Simulation summary

PBEsol predicts that MgTaPd2 (space group Cmmm) has a DOS near EF (about ±0.2 eV) of 0.646 states/eV per atom.